First-principles data

## H-terminated Si(110) (one H per surface Si atom), etch step Cl2(g) → Cl (on a further H) + Cl (on the site's own Si and its neighbour Si), with the surface's Si-Si (the named bond) and Si-H parted, which frees HCl (the first reaction of Cl2 near the Si-Si chain bond of (*Si)(*SiH)SiCl2; once the site has reacted with 1 HCl), 1.25 nm² cell
transition-state theory on rev-vdW-DF2//r²SCAN+rVV10 results
remark: r2SCAN+rVV10 missed its lab check on barriers; another bond may react more easily
log₁₀[r(1 Torr, 25 °C)/s⁻¹] for reaction from the gas phase (r per free site): 1.1
log₁₀[r(1 Torr, 250 °C)/s⁻¹] for reaction from the gas phase (r per free site): 1.8
log₁₀[r(1 Torr, 600 °C)/s⁻¹] for reaction from the gas phase (r per free site): 2.3
log10 k (k in s⁻¹, reaction from the adsorbed state, 25 °C): 6.9
log10 k (k in s⁻¹, reaction from the adsorbed state, 250 °C): 9.1
log10 k (k in s⁻¹, reaction from the adsorbed state, 600 °C): 10.3